Crystal	Space group	System	Method	Remark	Result
orthorhombic Nb-Rh-Ir compound Nb₄Rh₃Ir	Pmmm	-	r²SCAN	-	field gradient Vzz (Ir) -4.08 ×10²¹ V/m²; field gradient's asymmetry (Ir) 0.35; quadrupole coupling size (Ir) 80.5 MHz; highest NQR line (Ir) 41.1 MHz
rhombohedral Ba₇Zr(BO₃)₆	R-3	Ho-for-Ba substitution, Wyckoff site 3a, (x, y, z) = (0, 0, 0), atomic chemical potentials minimizing the defect formation energy	r2SCAN with HSE06 band edges	further charges may be stable	formation energy with Fermi level at valence band top (charge 0) 1.02 eV